Relaxed structures from a DFT study of Ru(EtCp)2 adsorbed on θ-TaN(0001), with a full layer of NH in the places of the next N

They can include metastable forms and reference structures, such as a clean host or a free molecule. Learned potentials proposed many of the starting structures, and made any amorphous part.

A slab (C14H30N48RuTa48), relaxed in r2SCAN+rVV10 with the first 36 atoms held:
141
Lattice="10.1499 0 0 -5.0749 8.79 0 0 0 35" pbc="T T F"
Ta 0 0 5
Ta 5.075 0 5
Ta 2.537 1.465 5
Ta 7.612 1.465 5
Ta 0 2.93 5
Ta 5.075 2.93 5
Ta -2.537 4.395 5
Ta 2.537 4.395 5
Ta 0 5.86 5
Ta 5.075 5.86 5
Ta -2.537 7.325 5
Ta 2.537 7.325 5
N 3.383 0 6.44
N 8.458 0 6.44
N 0.846 1.465 6.44
N 5.921 1.465 6.44
N -1.692 2.93 6.44
N 3.383 2.93 6.44
N 0.846 4.395 6.44
N 5.921 4.395 6.44
N -1.692 5.86 6.44
N 3.383 5.86 6.44
N -4.229 7.325 6.44
N 0.846 7.325 6.44
Ta 0 0 7.88
Ta 5.075 0 7.88
Ta 2.537 1.465 7.88
Ta 7.612 1.465 7.88
Ta 0 2.93 7.88
Ta 5.075 2.93 7.88
Ta -2.537 4.395 7.88
Ta 2.537 4.395 7.88
Ta 0 5.86 7.88
Ta 5.075 5.86 7.88
Ta -2.537 7.325 7.88
Ta 2.537 7.325 7.88
N 3.383 -0.001 9.312
N 0.845 1.464 9.313
N 5.921 1.464 9.312
N -1.692 2.929 9.313
N 3.383 2.93 9.312
N 0.846 4.394 9.313
N 5.92 4.395 9.312
N -1.691 5.86 9.313
N 3.382 5.859 9.313
N -4.23 7.325 9.313
N 0.846 7.324 9.313
N 3.383 8.789 9.313
Ta 2.536 1.464 10.767
Ta 7.612 1.463 10.77
Ta -0.001 2.928 10.771
Ta 5.074 2.929 10.768
Ta -2.538 4.394 10.768
Ta 2.536 4.393 10.773
Ta 0 5.858 10.771
Ta 5.073 5.859 10.77
Ta -2.538 7.324 10.769
Ta 2.536 7.322 10.772
Ta 0 8.788 10.769
Ta 5.073 8.788 10.771
N 0.845 1.462 12.174
N 5.921 1.464 12.174
N 3.384 2.93 12.174
N 8.455 2.93 12.174
N 0.843 4.391 12.18
N 5.921 4.396 12.173
N -1.691 5.861 12.174
N 3.381 5.856 12.179
N -4.23 7.326 12.175
N 0.845 7.323 12.176
N -1.691 8.789 12.171
N 3.382 8.787 12.178
Ta 2.537 1.463 13.625
Ta 7.612 1.46 13.638
Ta -0.004 2.921 13.64
Ta 5.078 2.932 13.633
Ta -2.537 4.399 13.631
Ta 0.001 5.856 13.64
Ta 5.073 5.859 13.636
Ta -2.539 7.326 13.637
Ta 2.534 7.318 13.641
Ta 0 8.789 13.636
Ta 5.07 8.787 13.644
Ta 2.533 4.39 13.652
N 3.386 0.004 14.868
N 0.859 1.461 14.867
N 5.919 1.467 14.871
N 3.391 2.916 14.867
N 8.447 2.938 14.865
N 0.833 4.39 14.878
N 5.923 4.397 14.866
N -1.693 5.864 14.871
N 3.389 5.86 14.878
N -4.225 7.326 14.874
N 0.843 7.33 14.871
N 3.38 8.789 14.876
H 3.385 0.014 15.881
H 8.451 0.009 15.888
H 0.978 1.48 15.871
H 5.916 1.457 15.884
H 3.445 2.842 15.873
H 8.368 3.003 15.87
H 0.749 4.354 15.886
H 5.918 4.4 15.878
H -1.705 5.891 15.883
H 3.43 5.88 15.888
H -4.221 7.325 15.887
H 0.847 7.356 15.881
H -0.579 1.962 16.91
H 2.437 4.201 16.858
H 2.683 7.246 17.522
H 6.575 2.826 17.608
H -1.665 4.441 17.579
H 0.489 6.022 17.618
C 2.48 4.098 17.933
C -0.496 1.938 17.987
H 1.396 8.312 18.09
H 3.783 2.294 18.227
H 6.033 4.408 18.187
H 0.774 0.126 18.341
C 1.976 7.419 18.337
C 6.691 3.563 18.407
C -1.998 4.004 18.527
C 1.066 6.201 18.533
C 0.219 0.961 18.745
C 3.195 3.093 18.656
C -1.095 2.872 18.893
C 1.84 4.968 18.872
Ru 1.072 2.938 19.142
H 2.553 7.63 19.24
H 6.343 3.106 19.336
H -1.911 4.794 19.28
H 0.338 6.404 19.326
C 0.061 1.278 20.129
C 3.009 3.341 20.05
C -0.75 2.451 20.219
C 2.175 4.495 20.182
H 3.423 2.76 20.86
H 0.48 0.729 20.958
H -1.055 2.943 21.131
H 1.85 4.94 21.111

A slab (C14H30N48RuTa48), relaxed in r2SCAN+rVV10 with the first 36 atoms held:
141
Lattice="10.1499 0 0 -5.0749 8.79 0 0 0 35" pbc="T T F"
Ta 0 0 5
Ta 5.075 0 5
Ta 2.537 1.465 5
Ta 7.612 1.465 5
Ta 0 2.93 5
Ta 5.075 2.93 5
Ta -2.537 4.395 5
Ta 2.537 4.395 5
Ta 0 5.86 5
Ta 5.075 5.86 5
Ta -2.537 7.325 5
Ta 2.537 7.325 5
N 3.383 0 6.44
N 8.458 0 6.44
N 0.846 1.465 6.44
N 5.921 1.465 6.44
N -1.692 2.93 6.44
N 3.383 2.93 6.44
N 0.846 4.395 6.44
N 5.921 4.395 6.44
N -1.692 5.86 6.44
N 3.383 5.86 6.44
N -4.229 7.325 6.44
N 0.846 7.325 6.44
Ta 0 0 7.88
Ta 5.075 0 7.88
Ta 2.537 1.465 7.88
Ta 7.612 1.465 7.88
Ta 0 2.93 7.88
Ta 5.075 2.93 7.88
Ta -2.537 4.395 7.88
Ta 2.537 4.395 7.88
Ta 0 5.86 7.88
Ta 5.075 5.86 7.88
Ta -2.537 7.325 7.88
Ta 2.537 7.325 7.88
N 3.382 0 9.313
N 0.846 1.465 9.313
N 5.92 1.464 9.312
N -1.691 2.93 9.312
N 3.382 2.929 9.314
N 0.845 4.395 9.313
N 5.92 4.394 9.312
N -1.692 5.86 9.313
N 3.383 5.859 9.313
N 0.845 7.325 9.313
N 5.92 7.324 9.312
N 3.383 8.789 9.312
Ta 2.536 1.464 10.773
Ta 7.612 1.463 10.767
Ta 0 2.93 10.77
Ta 5.073 2.927 10.77
Ta 2.536 4.394 10.771
Ta 7.612 4.393 10.768
Ta -0.001 5.86 10.772
Ta 5.074 5.857 10.769
Ta -2.539 7.324 10.77
Ta 2.536 7.323 10.769
Ta -5.075 8.788 10.77
Ta -0.002 8.789 10.77
N 0.846 1.465 12.177
N 5.923 1.464 12.173
N -1.69 2.929 12.172
N 3.381 2.93 12.178
N 0.843 4.399 12.178
N 5.919 4.391 12.174
N -1.693 5.858 12.176
N 3.383 5.859 12.175
N 0.845 7.327 12.177
N 5.918 7.322 12.174
N -1.695 8.789 12.178
N 3.385 8.788 12.172
Ta 5.068 0.002 13.638
Ta 2.536 1.464 13.65
Ta 7.618 1.462 13.629
Ta 0.002 2.932 13.638
Ta 5.072 2.923 13.638
Ta 2.532 4.396 13.639
Ta 7.611 4.388 13.632
Ta -0.003 5.867 13.65
Ta 5.074 5.852 13.638
Ta -2.543 7.321 13.634
Ta 2.537 7.322 13.635
Ta -5.073 8.788 13.636
N 8.459 0.002 14.87
N 0.84 1.466 14.873
N 5.937 1.465 14.864
N -1.691 2.929 14.869
N 3.384 2.939 14.875
N 0.843 4.399 14.877
N 5.921 4.392 14.869
N -1.703 5.856 14.869
N 3.385 5.863 14.872
N 0.855 7.34 14.873
N 5.915 7.322 14.87
N -1.696 8.78 14.874
H 8.46 0.008 15.882
H 0.817 1.484 15.884
H 6.03 1.472 15.869
H -1.683 2.927 15.882
H 3.399 2.991 15.885
H 0.835 4.402 15.89
H 5.924 4.389 15.88
H -1.775 5.814 15.876
H 3.387 5.875 15.885
H 5.885 7.335 15.881
H 0.907 7.44 15.879
H -1.69 8.687 15.882
H 4.335 1.336 16.843
H -0.293 6.392 16.985
H 1.888 3.186 17.499
H -2.994 6.77 17.474
H 1.771 0.669 17.623
H 7.497 4.294 17.652
C 4.45 1.35 17.917
H 0.296 2.647 18.041
H 5.835 4.711 18.099
C -0.289 6.479 18.063
H 6.671 1.515 18.199
C 1.356 2.68 18.309
C 6.884 4.828 18.385
C 1.919 1.271 18.527
C -2.866 6.303 18.456
H 1.894 6.612 18.546
C 5.683 1.448 18.633
C 3.376 1.291 18.862
C -1.451 6.482 18.902
C 0.87 6.59 18.889
H -3.532 6.834 19.143
H 1.458 3.291 19.208
Ru -0.38 8.365 19.172
H 1.366 0.771 19.329
H 7.019 4.337 19.351
C 5.379 1.457 20.028
C 3.959 1.362 20.168
C 0.436 6.655 20.248
C -0.991 6.585 20.255
H 6.094 1.524 20.834
H 3.413 1.346 21.099
H -1.625 6.607 21.13
H 1.073 6.742 21.115

A slab (C14H30N48RuTa48), relaxed in r2SCAN+rVV10 with the first 36 atoms held:
141
Lattice="10.1499 0 0 -5.0749 8.79 0 0 0 35" pbc="T T F"
Ta 0 0 5
Ta 5.075 0 5
Ta 2.537 1.465 5
Ta 7.612 1.465 5
Ta 0 2.93 5
Ta 5.075 2.93 5
Ta -2.537 4.395 5
Ta 2.537 4.395 5
Ta 0 5.86 5
Ta 5.075 5.86 5
Ta -2.537 7.325 5
Ta 2.537 7.325 5
N 3.383 0 6.44
N 8.458 0 6.44
N 0.846 1.465 6.44
N 5.921 1.465 6.44
N -1.692 2.93 6.44
N 3.383 2.93 6.44
N 0.846 4.395 6.44
N 5.921 4.395 6.44
N -1.692 5.86 6.44
N 3.383 5.86 6.44
N -4.229 7.325 6.44
N 0.846 7.325 6.44
Ta 0 0 7.88
Ta 5.075 0 7.88
Ta 2.537 1.465 7.88
Ta 7.612 1.465 7.88
Ta 0 2.93 7.88
Ta 5.075 2.93 7.88
Ta -2.537 4.395 7.88
Ta 2.537 4.395 7.88
Ta 0 5.86 7.88
Ta 5.075 5.86 7.88
Ta -2.537 7.325 7.88
Ta 2.537 7.325 7.88
N 3.384 -0.001 9.313
N 8.458 0 9.313
N 0.846 1.464 9.312
N 5.92 1.464 9.314
N 3.384 2.929 9.313
N 8.458 2.929 9.313
N 0.846 4.395 9.312
N 5.921 4.394 9.313
N -1.692 5.859 9.313
N 3.383 5.86 9.312
N -4.229 7.325 9.312
N 0.845 7.325 9.313
Ta 2.539 1.464 10.77
Ta 7.611 1.463 10.772
Ta 0 2.928 10.768
Ta 5.075 2.928 10.772
Ta 2.538 4.394 10.769
Ta 7.611 4.392 10.771
Ta -0.001 5.858 10.77
Ta 5.075 5.859 10.768
Ta -2.537 7.323 10.77
Ta 2.536 7.325 10.77
Ta -0.001 8.788 10.772
Ta 5.074 8.789 10.769
N 8.458 0 12.176
N 0.849 1.464 12.173
N 5.92 1.463 12.18
N -1.69 2.928 12.176
N 3.385 2.93 12.176
N 0.848 4.394 12.173
N 5.92 4.395 12.175
N -1.693 5.856 12.176
N 3.382 5.861 12.173
N -4.229 7.325 12.173
N 0.844 7.322 12.177
N -1.692 8.788 12.177
Ta 0.002 0 13.636
Ta 2.542 1.465 13.637
Ta 7.61 1.463 13.643
Ta 0.004 2.926 13.63
Ta 5.077 2.928 13.643
Ta 2.539 4.395 13.637
Ta 7.609 4.388 13.642
Ta -0.004 5.854 13.637
Ta 5.073 5.863 13.631
Ta -2.537 7.319 13.636
Ta 2.535 7.326 13.635
Ta -0.002 8.786 13.647
N 8.464 -0.001 14.87
N 0.85 1.465 14.869
N 5.92 1.464 14.878
N -1.678 2.932 14.869
N 3.384 2.934 14.875
N 0.85 4.393 14.866
N 5.917 4.406 14.871
N -1.692 5.858 14.874
N 3.386 5.864 14.869
N -4.229 7.327 14.87
N 0.849 7.316 14.87
N -1.703 8.788 14.873
H 0.852 1.474 15.88
H 5.917 1.474 15.891
H 3.395 2.933 15.888
H -1.594 2.963 15.875
H 0.883 4.382 15.877
H 5.889 4.484 15.879
H -1.695 5.872 15.887
H 3.397 5.87 15.881
H -4.225 7.331 15.883
H 0.872 7.257 15.879
H -1.781 8.783 15.881
H 3.402 8.783 15.881
H 6.863 3.027 16.912
H -0.071 8.7 16.915
H 8.925 1.304 17.417
H 2.447 7.713 17.427
H -0.137 3.565 17.647
H 0.911 5.722 17.595
H 2.586 5.262 17.926
H 1.016 2.265 17.969
C 6.847 3.037 17.992
C -0.082 8.714 17.996
C 0.101 2.744 18.327
C 1.745 5.859 18.288
C 9.086 1.756 18.401
C 2.101 7.343 18.398
H 3.094 1.018 18.469
H 4.978 4.182 18.46
C 3.981 0.51 18.818
C 7.826 2.427 18.844
C 5.848 3.647 18.811
C 0.923 8.146 18.845
H 9.331 0.939 19.087
H 2.929 7.478 19.101
Ru 5.89 1.499 19.2
H 0.307 3.177 19.308
H 1.437 5.462 19.256
C 4.351 0.305 20.182
C 7.422 2.677 20.196
C 6.204 3.424 20.177
C 0.515 8.382 20.198
H 3.794 0.628 21.048
H 5.652 3.761 21.04
H 7.953 2.353 21.078
H 1.057 8.071 21.079

A slab (C14H30N48RuTa48), relaxed in r2SCAN+rVV10 with the first 36 atoms held:
141
Lattice="10.1499 0 0 -5.0749 8.79 0 0 0 35" pbc="T T F"
Ta 0 0 5
Ta 5.075 0 5
Ta 2.537 1.465 5
Ta 7.612 1.465 5
Ta 0 2.93 5
Ta 5.075 2.93 5
Ta -2.537 4.395 5
Ta 2.537 4.395 5
Ta 0 5.86 5
Ta 5.075 5.86 5
Ta -2.537 7.325 5
Ta 2.537 7.325 5
N 3.383 0 6.44
N 8.458 0 6.44
N 0.846 1.465 6.44
N 5.921 1.465 6.44
N -1.692 2.93 6.44
N 3.383 2.93 6.44
N 0.846 4.395 6.44
N 5.921 4.395 6.44
N -1.692 5.86 6.44
N 3.383 5.86 6.44
N -4.229 7.325 6.44
N 0.846 7.325 6.44
Ta 0 0 7.88
Ta 5.075 0 7.88
Ta 2.537 1.465 7.88
Ta 7.612 1.465 7.88
Ta 0 2.93 7.88
Ta 5.075 2.93 7.88
Ta -2.537 4.395 7.88
Ta 2.537 4.395 7.88
Ta 0 5.86 7.88
Ta 5.075 5.86 7.88
Ta -2.537 7.325 7.88
Ta 2.537 7.325 7.88
N 3.382 -0.001 9.313
N 8.458 0 9.312
N 0.846 1.465 9.313
N 5.92 1.465 9.313
N -1.692 2.93 9.312
N 3.383 2.929 9.314
N 0.846 4.395 9.312
N 5.92 4.394 9.313
N -1.692 5.86 9.313
N 3.383 5.86 9.313
N -4.229 7.324 9.313
N 0.846 7.325 9.312
Ta 5.074 0 10.769
Ta 2.537 1.463 10.771
Ta 7.612 1.465 10.769
Ta 0 2.93 10.768
Ta 5.073 2.928 10.773
Ta 2.538 4.394 10.77
Ta 7.61 4.394 10.77
Ta -0.001 5.86 10.769
Ta 5.074 5.857 10.771
Ta -2.539 7.324 10.771
Ta 2.537 7.324 10.769
Ta 5.075 8.789 10.769
N 8.458 0 12.173
N 0.844 1.465 12.174
N 5.921 1.465 12.177
N -1.69 2.931 12.173
N 3.382 2.927 12.179
N 0.846 4.397 12.173
N 5.919 4.393 12.178
N -1.693 5.86 12.175
N 3.382 5.86 12.175
N 0.846 7.325 12.173
N 5.92 7.323 12.176
N -1.693 8.788 12.176
Ta 2.535 1.46 13.641
Ta 7.615 1.468 13.634
Ta 0.003 2.934 13.633
Ta 2.539 4.393 13.638
Ta 7.61 4.393 13.634
Ta -0.002 5.862 13.635
Ta 5.07 5.854 13.638
Ta -2.542 7.321 13.645
Ta 2.537 7.328 13.638
Ta -0.001 8.789 13.631
Ta 5.075 8.787 13.634
Ta 5.071 2.927 13.654
N 8.459 0.004 14.87
N 0.835 1.47 14.863
N 5.929 1.455 14.87
N -1.687 2.934 14.868
N 3.371 2.929 14.878
N 0.846 4.401 14.87
N 5.927 4.402 14.876
N -1.687 5.858 14.87
N 3.38 5.865 14.872
N 0.849 7.327 14.871
N 5.916 7.325 14.875
N -1.686 8.788 14.87
H 3.469 0.01 15.878
H 8.469 0.013 15.882
H 5.997 1.383 15.875
H 0.76 1.492 15.869
H 3.292 2.914 15.888
H -1.679 2.959 15.88
H 0.854 4.436 15.882
H 5.967 4.458 15.885
H -1.669 5.85 15.881
H 3.372 5.874 15.884
H 0.856 7.316 15.884
H 5.889 7.333 15.887
H 5.087 2.796 16.808
H 2.01 0.571 17.105
H -2.559 7.048 17.517
H 7.958 1.686 17.625
H 0.893 2.967 17.611
H 5.891 0.289 17.712
H -0.975 7.763 17.816
C 5.018 2.935 17.878
H 4.008 4.928 18.044
C 1.866 1.003 18.084
H 8.318 0.105 18.328
C -1.768 7.16 18.263
C 1.272 2.276 18.352
C 7.763 1.034 18.481
C 4.447 4.07 18.532
H -1.364 6.166 18.469
C 6.262 0.768 18.625
C 5.489 2.023 18.876
Ru 3.323 2.289 19.101
C 2.224 0.395 19.329
H 6.084 0.06 19.441
H 8.167 1.522 19.37
C -2.301 7.807 19.534
C 1.258 2.464 19.767
C 4.56 3.867 19.942
H -3.097 7.175 19.947
C 5.204 2.608 20.151
H 0.872 3.326 20.29
H -1.517 7.842 20.297
C 1.85 1.31 20.366
H 4.22 4.544 20.711
H 5.439 2.167 21.109
H 1.984 1.144 21.425

A slab (C14H30N48RuTa48), relaxed in r2SCAN+rVV10 with the first 36 atoms held:
141
Lattice="10.1499 0 0 -5.0749 8.79 0 0 0 35" pbc="T T F"
Ta 0 0 5
Ta 5.075 0 5
Ta 2.537 1.465 5
Ta 7.612 1.465 5
Ta 0 2.93 5
Ta 5.075 2.93 5
Ta -2.537 4.395 5
Ta 2.537 4.395 5
Ta 0 5.86 5
Ta 5.075 5.86 5
Ta -2.537 7.325 5
Ta 2.537 7.325 5
N 3.383 0 6.44
N 8.458 0 6.44
N 0.846 1.465 6.44
N 5.921 1.465 6.44
N -1.692 2.93 6.44
N 3.383 2.93 6.44
N 0.846 4.395 6.44
N 5.921 4.395 6.44
N -1.692 5.86 6.44
N 3.383 5.86 6.44
N -4.229 7.325 6.44
N 0.846 7.325 6.44
Ta 0 0 7.88
Ta 5.075 0 7.88
Ta 2.537 1.465 7.88
Ta 7.612 1.465 7.88
Ta 0 2.93 7.88
Ta 5.075 2.93 7.88
Ta -2.537 4.395 7.88
Ta 2.537 4.395 7.88
Ta 0 5.86 7.88
Ta 5.075 5.86 7.88
Ta -2.537 7.325 7.88
Ta 2.537 7.325 7.88
N 8.458 0 9.312
N 0.846 1.464 9.313
N 5.92 1.465 9.313
N -1.692 2.93 9.313
N 3.383 2.929 9.313
N 0.846 4.395 9.312
N 5.92 4.395 9.313
N -1.692 5.859 9.313
N 3.384 5.86 9.313
N 0.846 7.324 9.312
N 5.92 7.324 9.313
N -1.692 8.789 9.313
Ta 2.537 1.463 10.77
Ta 7.611 1.465 10.769
Ta 0 2.929 10.768
Ta 5.074 2.929 10.771
Ta 2.539 4.393 10.769
Ta 7.611 4.394 10.77
Ta 0 5.858 10.769
Ta 5.074 5.859 10.773
Ta -2.539 7.322 10.77
Ta 2.538 7.324 10.769
Ta -0.001 8.788 10.769
Ta 5.074 8.788 10.77
N 8.457 0.003 12.174
N 0.848 1.464 12.174
N 5.92 1.463 12.175
N -1.69 2.931 12.173
N 3.384 2.927 12.176
N 0.848 4.395 12.172
N 5.919 4.394 12.18
N -1.691 5.858 12.175
N 3.383 5.86 12.176
N 0.846 7.324 12.172
N 5.919 7.325 12.177
N -1.693 8.787 12.175
Ta 10.146 0.001 13.637
Ta 2.538 1.459 13.642
Ta 7.61 1.469 13.637
Ta 0.005 2.929 13.63
Ta 5.074 2.927 13.641
Ta 2.541 4.391 13.634
Ta 7.609 4.395 13.639
Ta 0.003 5.857 13.636
Ta -2.54 7.318 13.637
Ta 2.538 7.328 13.634
Ta -0.003 8.784 13.634
Ta 5.073 5.859 13.65
N 8.457 0.004 14.872
N 0.847 1.469 14.872
N 5.922 1.457 14.866
N -1.683 2.932 14.862
N 3.382 2.93 14.875
N 0.848 4.397 14.869
N 5.922 4.391 14.877
N -1.684 5.859 14.869
N 3.37 5.863 14.869
N -4.225 7.336 14.873
N 0.848 7.325 14.87
N -1.69 8.786 14.874
H 8.453 0.004 15.884
H 5.932 1.401 15.874
H 0.858 1.491 15.884
H -1.597 2.943 15.867
H 3.383 2.967 15.887
H 0.847 4.4 15.882
H 5.926 4.356 15.89
H -1.652 5.863 15.88
H 3.281 5.885 15.875
H 0.852 7.334 15.883
H -4.194 7.414 15.88
H -1.684 8.785 15.886
H 5.01 5.931 16.818
H 7.066 2.781 17.067
H -2.627 6.659 17.542
H 4.612 1.832 17.591
H -0.537 3.008 17.583
H 1.167 0.014 17.695
H -1.333 4.583 17.692
C 4.9 5.885 17.892
C 6.65 2.646 18.054
H 2.841 0.243 18.219
C -0.733 3.855 18.245
H 2.857 5.001 18.16
C 5.34 2.138 18.329
H 0.228 4.317 18.48
C -2.989 7.011 18.514
C -3.174 8.531 18.459
C 3.76 5.398 18.602
C 5.882 6.312 18.843
Ru 5.484 4.169 19.107
C 7.296 2.939 19.298
H -2.22 6.757 19.251
H 1.543 0.126 19.416
C -1.446 3.408 19.514
C 5.169 2.113 19.747
H -0.875 2.593 19.975
C 4.032 5.517 20
C 5.337 6.081 20.146
H -1.453 4.222 20.246
H 4.288 1.78 20.274
C 6.369 2.612 20.34
H 3.37 5.232 20.804
H 5.833 6.301 21.081
H 6.559 2.713 21.399

A slab (C14H30N48RuTa48), relaxed in rev-vdW-DF2 with the first 36 atoms held:
141
Lattice="10.1844 0 0 -5.0922 8.8199 0 0 0 35.119" pbc="T T F"
Ta 0 0 5.017
Ta 5.092 0 5.017
Ta 2.546 1.47 5.017
Ta 7.638 1.47 5.017
Ta 0 2.94 5.017
Ta 5.092 2.94 5.017
Ta -2.546 4.41 5.017
Ta 2.546 4.41 5.017
Ta 0 5.88 5.017
Ta 5.092 5.88 5.017
Ta -2.546 7.35 5.017
Ta 2.546 7.35 5.017
N 3.394 0 6.462
N 8.487 0 6.462
N 0.849 1.47 6.462
N 5.941 1.47 6.462
N -1.698 2.94 6.462
N 3.395 2.94 6.462
N 0.849 4.41 6.462
N 5.941 4.41 6.462
N -1.698 5.88 6.462
N 3.394 5.88 6.462
N -4.243 7.35 6.462
N 0.849 7.35 6.462
Ta 0 0 7.907
Ta 5.092 0 7.907
Ta 2.546 1.47 7.907
Ta 7.638 1.47 7.907
Ta 0 2.94 7.907
Ta 5.092 2.94 7.907
Ta -2.546 4.41 7.907
Ta 2.546 4.41 7.907
Ta 0 5.88 7.907
Ta 5.092 5.88 7.907
Ta -2.546 7.35 7.907
Ta 2.546 7.35 7.907
N 3.395 -0.001 9.344
N 8.487 -0.001 9.345
N 0.848 1.47 9.344
N 5.941 1.47 9.344
N -1.697 2.94 9.345
N 3.395 2.941 9.344
N 0.849 4.409 9.345
N 5.941 4.41 9.344
N -1.697 5.88 9.345
N 3.394 5.879 9.345
N -4.243 7.35 9.345
N 0.849 7.349 9.345
Ta 2.546 1.469 10.804
Ta 7.639 1.468 10.806
Ta 0 2.938 10.807
Ta 5.093 2.94 10.805
Ta -2.545 4.409 10.805
Ta 2.546 4.409 10.809
Ta 0.001 5.878 10.808
Ta 5.091 5.879 10.806
Ta -2.546 7.349 10.806
Ta 2.546 7.348 10.807
Ta 0.001 8.818 10.806
Ta 5.091 8.818 10.807
N 3.397 -0.001 12.212
N 0.849 1.469 12.215
N 5.942 1.47 12.214
N -1.698 2.94 12.216
N 3.397 2.941 12.215
N 0.849 4.407 12.221
N 5.942 4.411 12.214
N -1.696 5.881 12.215
N 3.394 5.878 12.219
N 0.849 7.349 12.217
N -4.243 7.351 12.215
N 3.395 8.818 12.217
Ta 5.093 0 13.681
Ta 2.548 1.468 13.67
Ta 7.638 1.467 13.681
Ta -0.001 2.934 13.686
Ta 5.096 2.942 13.678
Ta -2.544 4.413 13.678
Ta 2.545 4.407 13.694
Ta 0.002 5.877 13.686
Ta 5.093 5.88 13.68
Ta 2.545 7.346 13.684
Ta -2.546 7.351 13.681
Ta 5.09 8.818 13.685
N 3.398 0.004 14.92
N 8.487 0.001 14.925
N 0.862 1.466 14.918
N 5.941 1.472 14.923
N 3.403 2.928 14.917
N 8.479 2.945 14.918
N 0.842 4.406 14.93
N 5.943 4.412 14.918
N -1.698 5.884 14.923
N 3.402 5.883 14.927
N -4.239 7.351 14.925
N 0.848 7.354 14.923
H 3.396 0.012 15.943
H 8.485 0.012 15.946
H 0.962 1.466 15.933
H 5.942 1.47 15.945
H 3.445 2.857 15.933
H 8.416 2.984 15.935
H 5.936 4.417 15.939
H -1.709 5.91 15.944
H 3.443 5.91 15.947
H -4.235 7.353 15.947
H 0.849 7.378 15.943
H 0.787 4.379 15.95
H 2.534 4.267 16.979
H -0.476 2.08 17.09
H 2.919 7.335 17.647
H -1.511 4.593 17.663
H 6.713 3.003 17.785
H 0.671 6.171 17.761
C 2.603 4.175 18.061
C -0.4 2.081 18.176
H 6.217 4.653 18.248
H 1.65 8.447 18.216
H 3.87 2.33 18.341
C 6.85 3.799 18.536
C 2.211 7.532 18.469
H 0.811 0.23 18.595
C -1.857 4.206 18.638
C 1.268 6.337 18.676
C 3.309 3.154 18.78
C 0.279 1.101 18.971
C 2.011 5.078 19.01
C -0.982 3.062 19.052
Ru 1.189 3.069 19.314
H -1.748 5.033 19.36
H 2.801 7.738 19.375
H 6.478 3.417 19.499
H 0.548 6.564 19.48
C 3.162 3.421 20.181
C 0.119 1.466 20.349
C 2.364 4.605 20.321
C -0.659 2.67 20.397
H 3.582 2.834 20.995
H 0.513 0.923 21.204
H -0.962 3.2 21.298
H 2.072 5.073 21.259
